Relaxed structures from a DFT study of Mg at the Σ5 (210)[001] symmetric tilt grain boundary in bcc W

They can include metastable forms and reference structures, such as a clean host or a free molecule. Learned potentials proposed many of the starting structures, and made any amorphous part.

A periodic cell (1 Mg and 145 W atoms), relaxed in r2SCAN with the first 21 atoms held:
146
Lattice="12.676 0 0 0 7.0861 0 0 0 26.4684" pbc="T T T"
W 3.169 1.642 0
W 10.769 1.749 0.143
W 0.669 1.755 0.319
W 5.544 4.136 1.034
W 2.366 4.169 1.057
W 8.754 4.179 1.052
W 11.907 4.211 1.064
W 7.132 6.47 1.429
W 4.016 6.428 1.463
W 10.299 6.393 1.517
W 0.834 6.362 1.565
W 5.504 6.362 24.903
W 2.322 6.428 25.006
W 8.715 6.393 24.951
W 11.882 6.47 25.039
W 0.794 4.136 25.435
W 3.972 4.169 25.412
W 7.107 4.211 25.404
W 10.26 4.179 25.416
W 5.669 1.755 26.15
W 8.245 1.749 26.325
W 5.565 1.443 2.3
W 8.79 1.414 2.395
W 2.384 1.393 2.484
W 11.905 1.385 2.527
W 0.802 3.531 3.138
W 3.969 3.542 3.103
W 7.161 3.546 3.092
W 10.338 3.545 3.123
W 5.572 5.698 3.703
W 2.4 5.68 3.774
W 8.737 5.694 3.751
W 11.905 5.677 3.784
W 0.811 0.693 4.53
W 3.994 0.697 4.483
W 7.151 0.703 4.461
W 10.315 0.696 4.512
W 2.399 2.828 5.238
W 5.569 2.841 5.196
W 8.735 2.832 5.212
W 11.903 2.84 5.263
W 0.813 4.964 5.916
W 3.985 4.961 5.878
W 7.15 4.963 5.869
W 10.318 4.965 5.905
W 5.57 0 6.58
W 8.732 0 6.615
W 2.4 7.082 6.632
W 11.901 7.077 6.65
W 3.985 2.116 7.324
W 7.148 2.118 7.316
W 0.813 2.111 7.363
W 10.314 2.113 7.354
W 2.396 4.24 8.013
W 8.736 4.241 7.999
W 5.566 4.254 8.018
W 11.902 4.245 8.051
W 3.956 6.392 8.691
W 7.172 6.393 8.682
W 0.799 6.376 8.768
W 10.33 6.377 8.759
W 2.398 1.398 9.492
W 5.565 1.363 9.482
W 8.729 1.401 9.482
W 11.901 1.375 9.527
W 0.815 3.534 10.135
W 3.978 3.518 10.095
W 7.147 3.525 10.09
W 10.308 3.535 10.129
Mg 5.557 5.72 10.694
W 2.433 5.674 10.784
W 8.698 5.677 10.762
W 11.9 5.634 10.947
W 0.769 0.635 11.792
W 10.352 0.642 11.783
W 3.907 0.721 11.781
W 7.214 0.732 11.768
W 2.417 2.92 12.181
W 5.56 2.9 12.163
W 8.7 2.931 12.177
W 11.893 2.95 12.201
W 4.269 5.335 13.02
W 6.902 5.343 12.974
W 1.779 5.415 13.314
W 9.381 5.452 13.285
W 11.909 5.329 13.556
W 0.78 2.899 14.294
W 10.313 2.91 14.289
W 3.942 2.953 14.276
W 7.15 2.969 14.267
W 5.548 0.638 14.656
W 2.403 0.694 14.72
W 8.678 0.689 14.703
W 11.876 0.728 14.791
W 3.914 5.67 15.584
W 7.149 5.665 15.554
W 0.781 5.703 15.742
W 10.3 5.699 15.735
W 5.537 3.548 16.326
W 8.726 3.544 16.346
W 2.351 3.544 16.352
W 11.88 3.56 16.372
W 7.117 1.394 16.944
W 0.782 1.411 17.013
W 3.952 1.394 16.959
W 10.293 1.411 17.005
W 2.373 6.392 17.735
W 5.534 6.387 17.693
W 8.698 6.393 17.721
W 11.876 6.394 17.767
W 3.948 4.255 18.432
W 7.119 4.254 18.421
W 0.781 4.252 18.49
W 10.291 4.254 18.48
W 2.365 2.122 19.13
W 5.532 2.121 19.102
W 8.702 2.123 19.119
W 11.873 2.123 19.149
W 3.947 0.001 19.828
W 7.114 0 19.815
W 0.781 0.009 19.883
W 10.288 0.007 19.867
W 5.53 4.97 20.55
W 2.364 4.971 20.579
W 8.7 4.973 20.567
W 11.872 4.974 20.597
W 3.946 2.84 21.224
W 7.113 2.841 21.206
W 0.777 2.842 21.281
W 10.281 2.841 21.261
W 5.528 0.698 21.931
W 2.351 0.703 21.982
W 8.702 0.701 21.957
W 11.869 0.71 22.009
W 3.945 5.684 22.698
W 7.112 5.679 22.681
W 10.282 5.696 22.727
W 0.774 5.706 22.76
W 5.54 3.532 23.329
W 8.678 3.546 23.346
W 2.373 3.549 23.361
W 11.858 3.552 23.375
W 7.111 1.382 23.945
W 3.955 1.398 23.981
W 10.229 1.417 24.074
W 0.779 1.446 24.172

A slab (1 Mg and 146 W atoms), relaxed in r2SCAN with the first 21 atoms held:
147
Lattice="12.676 0 0 0 7.0861 0 0 0 38.6" pbc="T T F"
W 5.509 6.376 17.733
W 2.324 6.441 17.822
W 8.72 6.402 17.778
W 11.882 6.481 17.849
W 0.792 4.147 18.247
W 3.969 4.187 18.225
W 7.107 4.219 18.223
W 10.26 4.182 18.231
W 5.672 1.766 18.973
W 8.247 1.747 19.135
W 3.168 1.678 19.284
W 10.762 1.746 19.426
W 0.662 1.762 19.589
W 5.533 4.149 20.318
W 2.357 4.187 20.337
W 8.745 4.184 20.334
W 11.898 4.22 20.34
W 4.002 6.439 20.74
W 7.122 6.482 20.714
W 0.82 6.38 20.831
W 10.286 6.406 20.784
W 2.315 4.889 6.498
W 11.898 4.89 6.499
W 0.768 2.866 7.104
W 3.87 2.884 7.123
W 10.345 2.884 7.126
W 7.11 2.754 7.166
W 2.369 0.749 7.742
W 5.526 0.806 7.741
W 8.691 0.805 7.744
W 11.845 0.751 7.747
W 0.769 5.676 8.386
W 3.94 5.685 8.373
W 10.276 5.684 8.377
W 7.108 5.755 8.457
W 5.527 3.578 9.098
W 8.69 3.577 9.101
W 2.354 3.546 9.159
W 11.861 3.548 9.162
W 0.769 1.401 9.837
W 3.948 1.423 9.826
W 7.109 1.433 9.847
W 10.268 1.423 9.831
W 5.532 6.385 10.514
W 8.686 6.385 10.518
W 2.364 6.38 10.551
W 11.849 6.381 10.556
W 3.946 4.268 11.245
W 0.768 4.273 11.271
W 7.109 4.263 11.251
W 10.27 4.268 11.254
W 5.522 2.14 11.944
W 8.697 2.141 11.949
W 2.348 2.137 11.966
W 11.865 2.139 11.97
W 7.112 0.011 12.647
W 0.766 0.019 12.689
W 3.929 0.014 12.656
W 10.286 0.016 12.669
W 2.349 4.984 13.395
W 5.522 4.988 13.371
W 8.697 4.989 13.38
W 11.864 4.985 13.402
W 3.936 2.859 14.046
W 7.109 2.859 14.032
W 0.768 2.858 14.088
W 10.279 2.86 14.067
W 2.342 0.714 14.797
W 5.521 0.712 14.758
W 8.703 0.714 14.775
W 11.864 0.719 14.816
W 3.937 5.699 15.517
W 7.11 5.696 15.503
W 10.28 5.709 15.538
W 0.767 5.718 15.569
W 2.37 3.56 16.175
W 5.536 3.55 16.15
W 8.675 3.562 16.162
W 11.854 3.561 16.184
W 3.955 1.411 16.802
W 7.11 1.4 16.758
W 10.23 1.431 16.883
W 0.779 1.456 16.979
W 5.547 1.457 21.584
W 8.775 1.432 21.679
W 2.374 1.414 21.763
W 11.896 1.403 21.803
W 0.793 3.55 22.413
W 3.958 3.563 22.39
W 7.148 3.56 22.375
W 10.329 3.563 22.403
W 2.391 5.702 23.046
W 5.561 5.718 22.993
W 8.723 5.709 23.025
W 11.895 5.698 23.059
W 7.14 0.722 23.747
W 0.807 0.716 23.807
W 3.987 0.717 23.763
W 10.302 0.715 23.785
W 2.392 2.861 24.517
W 5.56 2.862 24.475
W 8.725 2.861 24.493
W 11.895 2.864 24.533
W 0.806 4.989 25.187
W 3.979 4.988 25.173
W 7.14 4.985 25.158
W 10.307 4.99 25.184
W 2.397 0.018 25.907
W 5.563 0.022 25.875
W 8.717 0.021 25.889
W 11.893 0.017 25.917
W 0.807 2.148 26.627
W 3.98 2.137 26.601
W 7.141 2.142 26.596
W 10.305 2.137 26.608
W 2.389 4.274 27.314
W 5.556 4.271 27.296
W 8.727 4.272 27.302
W 11.899 4.274 27.321
W 0.806 6.384 28.024
W 3.972 6.385 28.024
W 7.141 6.381 28.002
W 10.314 6.386 28.031
W 2.387 1.43 28.743
W 5.556 1.415 28.737
W 8.727 1.415 28.742
W 11.901 1.43 28.748
W 7.142 3.55 29.401
W 3.975 3.552 29.406
W 10.31 3.551 29.411
W 0.806 3.588 29.461
W 2.393 5.712 30.166
W 5.565 5.688 30.177
W 8.72 5.688 30.18
W 11.893 5.712 30.17
W 7.144 0.749 30.823
W 0.804 0.782 30.814
W 3.971 0.783 30.837
W 10.313 0.783 30.845
W 2.424 2.87 31.474
W 5.577 2.882 31.489
W 8.707 2.883 31.493
W 11.863 2.87 31.476
W 3.989 4.878 32.068
W 7.14 4.858 32.087
W 10.297 4.879 32.071
Mg 0.808 5.099 32.51

A slab (1 Mg and 145 W atoms), relaxed in r2SCAN with the first 21 atoms held:
146
Lattice="12.676 0 0 0 7.0861 0 0 0 38.6" pbc="T T F"
W 5.509 6.376 17.733
W 2.324 6.441 17.822
W 8.72 6.402 17.778
W 11.882 6.481 17.849
W 0.792 4.147 18.247
W 3.969 4.187 18.225
W 7.107 4.219 18.223
W 10.26 4.182 18.231
W 5.672 1.766 18.973
W 8.247 1.747 19.135
W 3.168 1.678 19.284
W 10.762 1.746 19.426
W 0.662 1.762 19.589
W 5.533 4.149 20.318
W 2.357 4.187 20.337
W 8.745 4.184 20.334
W 11.898 4.22 20.34
W 4.002 6.439 20.74
W 7.122 6.482 20.714
W 0.82 6.38 20.831
W 10.286 6.406 20.784
W 2.315 4.889 6.497
W 11.898 4.889 6.499
W 0.768 2.866 7.104
W 3.87 2.884 7.123
W 10.345 2.884 7.125
W 7.111 2.753 7.166
W 2.369 0.749 7.742
W 5.526 0.806 7.741
W 8.691 0.804 7.744
W 11.845 0.75 7.747
W 0.769 5.676 8.385
W 3.94 5.684 8.372
W 10.276 5.684 8.376
W 7.108 5.755 8.456
W 5.527 3.578 9.097
W 8.689 3.577 9.101
W 2.354 3.546 9.158
W 11.861 3.547 9.161
W 0.769 1.401 9.836
W 3.948 1.423 9.825
W 7.109 1.433 9.846
W 10.268 1.423 9.831
W 5.532 6.385 10.514
W 8.686 6.384 10.517
W 2.364 6.38 10.55
W 11.849 6.38 10.556
W 3.946 4.268 11.245
W 0.768 4.273 11.271
W 7.109 4.262 11.25
W 10.27 4.268 11.254
W 5.522 2.14 11.943
W 8.697 2.14 11.949
W 2.348 2.137 11.965
W 11.865 2.138 11.97
W 7.112 0.011 12.647
W 0.766 0.018 12.688
W 3.929 0.014 12.656
W 10.286 0.016 12.669
W 2.349 4.984 13.395
W 5.522 4.988 13.37
W 8.697 4.989 13.38
W 11.864 4.984 13.402
W 3.936 2.859 14.046
W 7.109 2.859 14.032
W 0.768 2.858 14.087
W 10.279 2.86 14.067
W 2.342 0.714 14.797
W 5.521 0.712 14.758
W 8.703 0.714 14.775
W 11.864 0.719 14.816
W 3.937 5.699 15.516
W 7.11 5.696 15.503
W 10.28 5.709 15.537
W 0.767 5.717 15.569
W 5.536 3.55 16.15
W 2.37 3.56 16.175
W 8.675 3.562 16.162
W 11.854 3.561 16.184
W 3.956 1.411 16.801
W 7.11 1.4 16.758
W 10.229 1.431 16.882
W 0.779 1.456 16.979
W 5.547 1.458 21.584
W 8.774 1.433 21.679
W 2.374 1.413 21.764
W 11.896 1.402 21.803
W 0.793 3.548 22.411
W 3.959 3.566 22.394
W 7.148 3.56 22.375
W 10.328 3.564 22.405
W 2.391 5.7 23.047
W 5.561 5.72 22.995
W 8.723 5.71 23.027
W 11.895 5.696 23.06
W 0.807 0.714 23.809
W 3.986 0.715 23.762
W 7.14 0.722 23.75
W 10.302 0.713 23.784
W 2.391 2.859 24.519
W 5.56 2.86 24.476
W 8.725 2.86 24.495
W 11.896 2.861 24.534
W 0.806 4.986 25.184
W 3.978 4.989 25.178
W 7.14 4.983 25.154
W 10.307 4.991 25.189
W 2.397 0.015 25.907
W 5.564 0.018 25.878
W 8.716 0.017 25.893
W 11.894 0.014 25.916
W 0.807 2.144 26.622
W 3.979 2.131 26.599
W 7.141 2.149 26.605
W 10.307 2.131 26.605
W 2.393 4.269 27.314
W 5.561 4.271 27.297
W 8.722 4.272 27.303
W 11.896 4.269 27.321
W 0.806 6.383 28.027
W 3.972 6.386 28.041
W 7.14 6.383 27.986
W 10.313 6.386 28.048
W 2.388 1.422 28.738
W 5.561 1.422 28.731
W 8.722 1.422 28.735
W 11.901 1.422 28.744
W 3.978 3.549 29.4
W 10.308 3.548 29.405
W 0.806 3.585 29.448
W 7.142 3.578 29.439
W 2.374 5.694 30.182
W 5.548 5.691 30.159
W 8.738 5.692 30.161
W 11.912 5.693 30.186
W 7.143 0.73 30.807
W 0.805 0.783 30.807
W 3.966 0.802 30.843
W 10.321 0.801 30.85
W 2.427 2.872 31.442
W 11.86 2.872 31.445
W 5.572 2.849 31.465
W 8.713 2.848 31.468
W 4.02 4.879 32.035
W 10.267 4.879 32.037
Mg 7.142 5.101 32.517

A slab (1 Mg and 145 W atoms), relaxed in r2SCAN with the first 21 atoms held:
146
Lattice="12.676 0 0 0 7.0861 0 0 0 38.6" pbc="T T F"
W 5.509 6.376 17.733
W 2.324 6.441 17.822
W 8.72 6.402 17.778
W 11.882 6.481 17.849
W 0.792 4.147 18.247
W 3.969 4.187 18.225
W 7.107 4.219 18.223
W 10.26 4.182 18.231
W 5.672 1.766 18.973
W 8.247 1.747 19.135
W 3.168 1.678 19.284
W 10.762 1.746 19.426
W 0.662 1.762 19.589
W 5.533 4.149 20.318
W 2.357 4.187 20.337
W 8.745 4.184 20.334
W 11.898 4.22 20.34
W 4.002 6.439 20.74
W 7.122 6.482 20.714
W 0.82 6.38 20.831
W 10.286 6.406 20.784
W 2.315 4.889 6.497
W 11.897 4.89 6.499
W 0.768 2.866 7.104
W 3.87 2.884 7.123
W 10.344 2.884 7.125
W 7.11 2.753 7.166
W 2.369 0.749 7.742
W 5.526 0.806 7.741
W 8.691 0.805 7.743
W 11.845 0.75 7.747
W 0.768 5.676 8.385
W 3.94 5.684 8.372
W 10.276 5.684 8.377
W 7.108 5.755 8.456
W 5.527 3.578 9.097
W 8.689 3.577 9.101
W 2.353 3.546 9.158
W 11.86 3.547 9.162
W 0.768 1.4 9.837
W 3.947 1.423 9.826
W 7.109 1.433 9.847
W 10.268 1.423 9.831
W 5.531 6.385 10.514
W 8.686 6.384 10.517
W 2.364 6.38 10.55
W 11.849 6.38 10.556
W 3.946 4.267 11.245
W 0.768 4.273 11.271
W 7.109 4.262 11.25
W 10.269 4.268 11.254
W 5.521 2.139 11.943
W 8.697 2.14 11.949
W 2.347 2.136 11.965
W 11.865 2.138 11.97
W 7.112 0.011 12.647
W 0.766 0.018 12.688
W 3.929 0.014 12.656
W 10.286 0.016 12.669
W 2.349 4.984 13.394
W 5.522 4.988 13.37
W 8.697 4.989 13.38
W 11.864 4.984 13.402
W 3.935 2.858 14.046
W 7.109 2.859 14.032
W 0.768 2.858 14.088
W 10.279 2.86 14.067
W 2.342 0.714 14.797
W 5.521 0.712 14.758
W 8.703 0.714 14.775
W 11.864 0.719 14.816
W 3.937 5.699 15.516
W 7.11 5.696 15.503
W 10.28 5.708 15.537
W 0.767 5.717 15.569
W 5.536 3.55 16.15
W 2.37 3.56 16.175
W 8.675 3.561 16.162
W 11.854 3.561 16.184
W 3.955 1.412 16.802
W 7.11 1.4 16.758
W 10.23 1.431 16.882
W 0.779 1.456 16.978
W 5.547 1.458 21.584
W 8.773 1.43 21.678
W 2.375 1.413 21.764
W 11.896 1.399 21.802
W 0.794 3.549 22.413
W 3.957 3.562 22.389
W 7.145 3.561 22.379
W 10.328 3.558 22.401
W 2.391 5.7 23.047
W 5.559 5.718 22.995
W 8.722 5.707 23.024
W 11.894 5.693 23.06
W 7.138 0.718 23.746
W 0.806 0.712 23.806
W 3.985 0.716 23.766
W 10.3 0.711 23.786
W 2.39 2.856 24.518
W 5.557 2.857 24.477
W 8.724 2.857 24.492
W 11.893 2.859 24.532
W 0.806 4.986 25.191
W 3.976 4.985 25.172
W 7.137 4.982 25.16
W 10.306 4.985 25.18
W 2.397 0.01 25.908
W 5.558 0.015 25.881
W 8.716 0.016 25.887
W 11.892 0.012 25.914
W 0.805 2.139 26.622
W 3.974 2.14 26.612
W 7.138 2.135 26.59
W 10.303 2.133 26.603
W 2.39 4.266 27.315
W 5.547 4.265 27.302
W 8.718 4.269 27.298
W 11.901 4.265 27.321
W 0.807 6.38 28.037
W 3.965 6.38 28.031
W 7.129 6.379 27.998
W 10.312 6.378 28.029
W 2.386 1.422 28.723
W 5.547 1.422 28.73
W 8.719 1.403 28.732
W 11.902 1.42 28.738
W 7.138 3.542 29.392
W 10.306 3.541 29.408
W 0.802 3.575 29.461
W 3.967 3.57 29.464
W 2.357 5.728 30.151
W 5.583 5.691 30.155
W 8.737 5.676 30.175
W 11.899 5.686 30.185
W 0.789 0.785 30.816
W 3.954 0.767 30.818
W 7.147 0.76 30.811
W 10.323 0.753 30.839
W 2.392 2.786 31.412
W 11.826 2.879 31.439
W 5.601 2.853 31.469
W 8.717 2.863 31.468
W 7.131 4.846 32.063
W 10.256 4.904 32.065
Mg 4.014 5.1 32.436

A slab (1 Mg and 145 W atoms), relaxed in r2SCAN with the first 21 atoms held:
146
Lattice="12.676 0 0 0 7.0861 0 0 0 38.6" pbc="T T F"
W 5.509 6.376 17.733
W 2.324 6.441 17.822
W 8.72 6.402 17.778
W 11.882 6.481 17.849
W 0.792 4.147 18.247
W 3.969 4.187 18.225
W 7.107 4.219 18.223
W 10.26 4.182 18.231
W 5.672 1.766 18.973
W 8.247 1.747 19.135
W 3.168 1.678 19.284
W 10.762 1.746 19.426
W 0.662 1.762 19.589
W 5.533 4.149 20.318
W 2.357 4.187 20.337
W 8.745 4.184 20.334
W 11.898 4.22 20.34
W 4.002 6.439 20.74
W 7.122 6.482 20.714
W 0.82 6.38 20.831
W 10.286 6.406 20.784
W 2.316 4.89 6.498
W 11.898 4.89 6.5
W 0.768 2.866 7.105
W 3.87 2.884 7.124
W 10.345 2.884 7.127
W 7.111 2.754 7.167
W 2.369 0.749 7.743
W 5.526 0.806 7.742
W 8.692 0.805 7.744
W 11.846 0.75 7.748
W 0.769 5.676 8.386
W 3.94 5.685 8.373
W 10.276 5.684 8.377
W 7.108 5.755 8.457
W 5.527 3.578 9.098
W 8.69 3.577 9.102
W 2.354 3.546 9.159
W 11.861 3.548 9.162
W 0.769 1.401 9.837
W 3.948 1.423 9.826
W 7.109 1.433 9.847
W 10.268 1.423 9.832
W 5.532 6.385 10.515
W 8.686 6.385 10.518
W 2.364 6.38 10.551
W 11.849 6.381 10.556
W 3.946 4.268 11.246
W 0.768 4.273 11.272
W 7.11 4.263 11.251
W 10.27 4.268 11.254
W 5.522 2.14 11.944
W 8.697 2.141 11.95
W 2.348 2.137 11.966
W 11.866 2.139 11.971
W 7.112 0.011 12.648
W 0.766 0.019 12.689
W 3.929 0.014 12.656
W 10.286 0.017 12.669
W 2.349 4.984 13.395
W 5.522 4.988 13.371
W 8.697 4.989 13.38
W 11.864 4.985 13.402
W 3.936 2.859 14.046
W 7.11 2.86 14.032
W 0.768 2.859 14.088
W 10.28 2.86 14.067
W 2.342 0.714 14.797
W 5.521 0.712 14.758
W 8.703 0.715 14.775
W 11.864 0.719 14.816
W 3.937 5.699 15.517
W 7.11 5.696 15.503
W 10.281 5.709 15.537
W 0.767 5.718 15.569
W 2.37 3.56 16.175
W 5.537 3.55 16.15
W 8.675 3.562 16.162
W 11.854 3.561 16.184
W 3.956 1.412 16.802
W 7.111 1.4 16.759
W 10.23 1.431 16.883
W 0.779 1.456 16.979
W 5.55 1.457 21.584
W 8.773 1.431 21.678
W 2.373 1.412 21.765
W 11.897 1.401 21.805
W 0.793 3.551 22.417
W 3.957 3.561 22.388
W 7.148 3.561 22.376
W 10.33 3.56 22.401
W 2.39 5.699 23.047
W 5.558 5.718 22.994
W 8.727 5.709 23.026
W 11.896 5.695 23.06
W 7.141 0.718 23.743
W 0.807 0.712 23.809
W 3.984 0.718 23.767
W 10.306 0.715 23.789
W 2.389 2.856 24.522
W 5.56 2.857 24.471
W 8.726 2.856 24.489
W 11.899 2.858 24.538
W 7.14 4.981 25.149
W 0.807 4.987 25.201
W 3.977 4.983 25.166
W 10.309 4.985 25.178
W 2.393 0.014 25.913
W 5.561 0.021 25.872
W 8.72 0.02 25.887
W 11.899 0.013 25.922
W 0.807 2.139 26.639
W 3.976 2.136 26.61
W 7.141 2.14 26.584
W 10.31 2.136 26.617
W 2.384 4.266 27.306
W 5.558 4.271 27.282
W 8.726 4.272 27.289
W 11.906 4.266 27.313
W 3.97 6.381 28.012
W 7.14 6.388 27.969
W 10.316 6.381 28.019
W 0.806 6.398 28.089
W 5.562 1.41 28.735
W 8.722 1.411 28.739
W 2.392 1.432 28.754
W 11.897 1.431 28.76
W 7.142 3.547 29.387
W 3.985 3.567 29.408
W 10.301 3.566 29.412
W 0.806 3.558 29.482
W 2.437 5.682 30.124
W 11.851 5.683 30.128
W 5.574 5.693 30.152
W 8.712 5.693 30.155
W 3.933 0.772 30.813
W 7.143 0.767 30.806
W 10.353 0.773 30.818
Mg 0.808 0.67 31.309
W 2.509 3.013 31.433
W 11.78 3.013 31.435
W 5.587 2.891 31.48
W 8.698 2.893 31.483
W 7.14 4.803 32.106
W 4.062 4.989 32.056
W 10.227 4.989 32.057

A slab (1 Mg and 145 W atoms), relaxed in r2SCAN with the first 21 atoms held:
146
Lattice="12.676 0 0 0 7.0861 0 0 0 38.6" pbc="T T F"
W 5.509 6.376 17.733
W 2.324 6.441 17.822
W 8.72 6.402 17.778
W 11.882 6.481 17.849
W 0.792 4.147 18.247
W 3.969 4.187 18.225
W 7.107 4.219 18.223
W 10.26 4.182 18.231
W 5.672 1.766 18.973
W 8.247 1.747 19.135
W 3.168 1.678 19.284
W 10.762 1.746 19.426
W 0.662 1.762 19.589
W 5.533 4.149 20.318
W 2.357 4.187 20.337
W 8.745 4.184 20.334
W 11.898 4.22 20.34
W 4.002 6.439 20.74
W 7.122 6.482 20.714
W 0.82 6.38 20.831
W 10.286 6.406 20.784
W 2.269 4.941 6.496
W 11.866 4.882 6.499
W 0.738 2.886 7.097
W 10.328 2.884 7.139
W 3.793 3.014 7.134
W 7.304 3.135 7.202
Mg 5.564 0.728 7.327
W 11.846 0.768 7.745
W 2.37 0.774 7.766
W 8.666 0.802 7.787
W 7.153 5.648 8.421
W 0.745 5.684 8.399
W 3.899 5.679 8.396
W 10.266 5.704 8.376
W 5.535 3.541 9.076
W 2.344 3.566 9.158
W 8.73 3.586 9.182
W 11.856 3.553 9.176
W 0.761 1.409 9.833
W 3.934 1.425 9.819
W 7.115 1.443 9.815
W 10.273 1.411 9.832
W 5.529 6.4 10.461
W 8.688 6.379 10.539
W 2.359 6.382 10.557
W 11.846 6.388 10.563
W 3.945 4.274 11.246
W 0.769 4.276 11.28
W 7.098 4.267 11.255
W 10.28 4.275 11.286
W 5.518 2.138 11.93
W 2.353 2.139 11.953
W 8.692 2.138 11.953
W 11.867 2.136 11.984
W 3.934 0.013 12.648
W 7.105 0.012 12.637
W 0.769 0.021 12.691
W 10.282 0.019 12.673
W 2.352 4.982 13.397
W 5.519 4.988 13.359
W 8.694 4.986 13.391
W 11.866 4.987 13.409
W 3.938 2.856 14.039
W 7.105 2.857 14.027
W 0.769 2.858 14.091
W 10.279 2.858 14.075
W 2.345 0.716 14.791
W 5.521 0.71 14.755
W 8.698 0.714 14.774
W 11.864 0.718 14.821
W 3.938 5.698 15.515
W 7.107 5.695 15.503
W 10.278 5.71 15.539
W 0.77 5.717 15.569
W 5.535 3.55 16.145
W 2.371 3.558 16.177
W 8.675 3.559 16.164
W 11.855 3.562 16.184
W 3.956 1.411 16.799
W 7.109 1.399 16.757
W 10.23 1.431 16.883
W 0.777 1.456 16.978
W 5.547 1.457 21.583
W 8.775 1.432 21.678
W 2.373 1.414 21.764
W 11.896 1.403 21.804
W 0.792 3.551 22.413
W 3.957 3.564 22.391
W 7.148 3.56 22.375
W 10.329 3.563 22.402
W 2.391 5.702 23.046
W 5.56 5.719 22.993
W 8.723 5.71 23.025
W 11.894 5.698 23.059
W 7.14 0.721 23.747
W 0.807 0.716 23.808
W 3.985 0.717 23.764
W 10.302 0.715 23.786
W 2.392 2.861 24.518
W 5.559 2.86 24.474
W 8.725 2.859 24.493
W 11.895 2.864 24.534
W 0.806 4.989 25.187
W 3.978 4.988 25.173
W 7.14 4.982 25.154
W 10.308 4.99 25.183
W 2.397 0.018 25.908
W 5.563 0.02 25.875
W 8.717 0.019 25.89
W 11.893 0.017 25.918
W 0.806 2.146 26.627
W 3.979 2.137 26.604
W 7.14 2.142 26.593
W 10.305 2.137 26.611
W 2.387 4.272 27.312
W 5.557 4.27 27.293
W 8.725 4.271 27.3
W 11.9 4.272 27.319
W 0.805 6.385 28.035
W 3.965 6.384 28.03
W 7.139 6.382 27.98
W 10.319 6.385 28.037
W 2.384 1.432 28.741
W 5.556 1.408 28.735
W 8.726 1.408 28.74
W 11.902 1.432 28.747
W 7.141 3.542 29.396
W 3.974 3.552 29.414
W 10.31 3.551 29.419
W 0.805 3.596 29.458
W 2.375 5.715 30.173
W 5.562 5.682 30.165
W 8.722 5.683 30.167
W 11.91 5.715 30.176
W 7.143 0.742 30.816
W 0.804 0.822 30.814
W 3.945 0.768 30.844
W 10.339 0.768 30.852
W 2.448 2.906 31.447
W 11.838 2.906 31.45
W 5.578 2.871 31.482
W 8.705 2.872 31.485
W 7.14 4.8 32.106
W 4.056 4.94 32.058
W 10.23 4.94 32.06
